* amorphous SiO2, one Ne atom: rev-vdW-DF2 on r2SCAN+rVV10 geometries (remark: not checked against measurements; a learned potential made the glass) median over 5 cells of the minimum solution energy (relative to the free gas, negative if bound) -0.10 eV